Calculated properties

crystal; symmetry; case; theory; remark; result
trigonal BaMgZn2Ga2; No. 164; -; HSE; -; calculated band gap 0.00 eV
orthorhombic InGa3P3Sb; No. 25; neutral Sb_In, 32-site supercell, all Δμ = 0 relative to the elemental phases; HSE; doubtful: it includes the strain energy of another functional's geometry; energy of formation 1.65 eV
trigonal Pt5Cu7; No. 156; Ga_Pt (site 2 of 5), 20% Ga substitution; r²SCAN; -; near-Fermi-level density of states (DOS, window half-width ≈ 0.4 eV) 0.439 states/eV per atom
YPdAs; Pnma; (100) surface, 13.9 Å film; vdW-DF-cx; doubtful: it includes the strain energy of another functional's geometry; specific surface energy 1.68 J/m^2
monoclinic Y2C3N6; No. 12; -; MACE-MPA-0 (machine-learned potential); -; heat of formation -0.88 eV per atom
tetragonal Al4PAs2Sb; No. 82; -; HSE; -; heat of formation -0.54 eV per atom
In3Sn; Pm-3m; (111) surface, 13.6 Å film; GGA-PBEsol; -; WF 3.99 eV
Ti2RhN; R-3m; (11-20) surface, 8.7 Å film; r²SCAN; -; specific surface energy 2.33 J/m^2